Task: estimate the r2SCAN meta-GGA result for the neutral Va_V defect in NiV₂S₄ (space group C2/m, no. 12) (V-rich growth conditions) (remark: ends as Ni on V's site, 4.4 Å from a vacancy of Ni).
Answer: change in net magnetisation -1 μB

Q: What does r2SCAN + SOC give for electrons in Sr8Cu3In4N5 (space group Immm) (remark: The undoped crystal's own electrons and holes change the coefficient by 10 μV/K or more up to 10²¹ per cm³ at 300 K, up to 10²¹ at 600 K and up to 10²¹ at 900 K, and the second set's often at heavier doping and lower temperature too. Those values, of which some even have their sign reversed, hang on the overlap, and on giving electrons and holes the same relaxation time. r2SCAN can close a real gap)?
A: The thermopower at 300 K for a doping level of 1e+18 cm⁻³ is -10 μV/K, the thermopower at 300 K for a doping level of 1e+19 cm⁻³ is -11 μV/K, the thermopower at 300 K for a doping level of 1e+20 cm⁻³ is -13 μV/K and the thermopower at 300 K for a doping level of 1e+21 cm⁻³ is 10 μV/K.

Q: What does r2SCAN + SOC give for Y₂CrIr₃ (space group R3̄m, no. 166)?
A: The m_orb(Cr) for M ∥ c is -0.023 μB and the mL(Y) with spins along the a direction is -0.014 μB.

Task: estimate the r2SCAN meta-GGA result for Pd4AuAl (space group Cmmm).
Answer: Vzz(Au) -10.2 ×10²¹ V/m², EFG asymmetry parameter η at the Au site 0.07, Au NQCC (absolute value) 135 MHz and position of the highest-frequency peak in the gold NQR spectrum 67.4 MHz

Q: What does r2SCAN + SOC give for CsRhF₆ (space group R3̄, no. 148)?
A: The orbital moment per Rh atom for M ∥ [1 0.79 −0.54] is 0.141 μB, the orbital moment per F atom for M ∥ [1 0.79 −0.54] is 0.016 μB, the orbital moment per Rh atom for M ∥ [−0.51 1 −0.03] is 0.140 μB and the orbital moment per F atom for M ∥ [−0.51 1 −0.03] is 0.013 μB.

Task: estimate the HSE06 + SOC result for electrons in Cu2BeSiS4 (space group I-42m).
Answer: thermopower at 900 K for a doping level of 1e+18 cm⁻³ -755 μV/K, thermopower at 900 K for a doping level of 1e+19 cm⁻³ -557 μV/K, thermopower at 900 K for a doping level of 1e+20 cm⁻³ -362 μV/K and thermopower at 900 K for a doping level of 1e+21 cm⁻³ -187 μV/K

Q: What does r2SCAN meta-GGA give for TiCoIr₆ (space group P4/mmm, no. 123)?
A: The Co NQCC (absolute value) is 1.54 MHz and the position of the highest-frequency peak in the cobalt NQR spectrum is 0.329 MHz.

Task: estimate the r2SCAN with HSE06 band edges result for Al on Sn's site in Ba3Sn2O7 (space group I4/mmm) (in the growth that favours it most) (remark: further charges may be stable).
Answer: formation energy (EF = Eg/2) 1.28 eV